First-principles data

Crystal, Space group, experiment, Method, Shear modulus [GPa], Young's modulus [GPa], Poisson ratio, Density [g/cm³], Hydrostatic bulk modulus [GPa], Universal anisotropy index
Ca2BiScO6, P21/c, -, r2SCAN, 80.3, 204, 0.27, 5.56, 145, 0.06
Pr₃NbO₇, Cmcm, -, r2SCAN, 76.3, 193, 0.26, 6.47, 130, 0.34
Ti3Ir2Zn2, Cmmm, -, r2SCAN, 50.2, 137, 0.37, 10.5, 169, 6.1
BaU₂Te₅, I4/mcm, -, r2SCAN+rVV10, 23.0, 58.4, 0.27, 7.97, 40.7, 0.48
Ba2Pd3In, R-3m, -, r2SCAN, 16.8, 46.2, 0.38, 8.28, 62.1, 1.8
La4Sb2AsTe, P2/m, -, r2SCAN+rVV10, 35.5, 89.5, 0.26, 6.28, 62.2, 1.6
Nb₂S, P4/nmm, -, r2SCAN+rVV10, 60.6, 151, 0.25, 7.03, 80.9, 2.0
La₈MgAl₇O₂₄, Pm3̄m, -, r2SCAN, 111, 282, 0.27, 6.44, 201, 0.29
Mo₆AlSi, Pm3̄, -, r2SCAN, 139, 351, 0.27, 8.82, 250, 0.18
Na2In2SiS6, Cc, "density 3.065 g/cm³ (monoclinic, single crystal, calculated from cell, X-ray)", r2SCAN, 10.8, 28.3, 0.31, 2.96, 23.9, 0.93
Zr₄CuO₂, Cmcm, -, r2SCAN, 81.6, 211, 0.30, 7.21, 172, 0.30
CaLa2YS4, P2/m, -, r2SCAN, 46.6, 117, 0.26, 4.69, 81.1, 1.4
Ni₃AuAl₂, P4/mmm, -, r2SCAN, 59.2, 160, 0.35, 9.50, 180, 4.1
C10H12AgF3N2O2, P-1, -, r2SCAN+rVV10, 5.9, 16.1, 0.36, 2.13, 18.4, 4.6
Nb₆C₃N, R3, -, r2SCAN, 121, 316, 0.31, 7.84, 272, 0.15
Ti₇Br₁₆, P2₁/c, "Ti7Br16 (orthorhombic, Pnnm): density 4.63 g/cm³ (single crystal)", r2SCAN+U+rVV10, 12.2, 30.5, 0.25, 4.26, 20.1, 0.30
La₂AuO₂, I4/mmm, -, r2SCAN, 21.5, 58.5, 0.36, 7.93, 69.4, 5.7
Sr₂Bi₂S₅, P3̄m1, -, r2SCAN+rVV10, 24.5, 61.2, 0.25, 5.22, 37.9, 1.2
LaPdAl2, Cmcm, -, r2SCAN, 29.9, 80.5, 0.34, 5.67, 85.8, 0.75
PdPt₄Ag₄, I4/mmm, -, r2SCAN, 50.9, 139, 0.36, 15.2, 168, 1.1
BiMnIn₂Se₆, C2/c, -, r2SCAN+rVV10, 13.8, 37.9, 0.37, 5.93, 48.6, 3.3
MoNiRh₂, Pmmn, -, r2SCAN, 109, 290, 0.33, 11.3, 278, 0.19
InTeI, P2₁/c, "density 5.07 g/cm³ (monoclinic, experimental density, not X-ray)", r2SCAN+rVV10, 6.9, 17.9, 0.30, 5.24, 13.3, 3.5
AuIrTe₂, R3̄m, -, r2SCAN+rVV10, 24.1, 66.4, 0.38, 9.99, 86.5, 6.0
Zr₂RhGe₂, P4/mbm, -, r2SCAN, 90.3, 228, 0.26, 8.16, 160, 0.22
Y₃Bi₂As, P3̄m1, -, r2SCAN+rVV10, 41.8, 104, 0.24, 7.32, 67.4, 0.95
Cs₂LiRhH₆, P3̄m1, -, r2SCAN, 10.2, 25.6, 0.26, 3.79, 17.6, 2.3
Mg3Cu2Al, Fd-3m, -, r2SCAN, 49.8, 122, 0.22, 3.80, 73.0, 0.15
Ruddlesden–Popper Nd₂Ti₂O₅S₂, -, -, r2SCAN, 62.6, 163, 0.30, 5.09, 133, 0.85
BaErAgSe₃, Cmcm, -, r2SCAN+rVV10, 28.1, 71.5, 0.27, 6.84, 52.0, 0.53
Sc2Rh4InGa, P4/mmm, -, r2SCAN, 84.8, 219, 0.29, 9.16, 173, 0.05
SrWO2N, P1, -, r2SCAN, 115, 290, 0.26, 8.37, 204, 0.13